[DFT (LDA)] Ti5Nb (No. 191): near-Fermi-level density of states (DOS, window half-width ≈ 0.2 eV) = 1.245 states/eV per atom
[DFT-r2SCAN] Sc2CuInO5 (No. 156), at p = 3 GPa: mean atomic volume = 11.9 Å3/atom
[DFT-r2SCAN] ZnSb2SeSCl2 (No. 8): mean atomic volume = 26.6 Å3/atom
[DFT-HSE06] Zr10CrW (No. 2): near-Fermi-level density of states (DOS, window half-width ≈ 0.4 eV) = 0.980 states/eV per atom
[BLYP] Ba2SrIrSe6 (No. 225) (remark: doubtful: it includes the strain energy of another functional's geometry): heat of formation = -1.14 eV/atom
[DFT-r2SCAN] Sr2CaMgCu4Sb4 (C2/m): mean atomic volume = 23.7 Å3/atom
[PET-OMat-S (machine-learned potential)] Mg2HfAu2Ga2 (No. 166): min. optical phonon freq. at Γ (imag. as negative) = 65.58 cm-1
[r²SCAN+rVV10] Pb5SnSe6 (No. 164), +2% strain applied along the [0001] axis: theoretical smallest valence-to-conduction band gap at the same k-point = 0.414 eV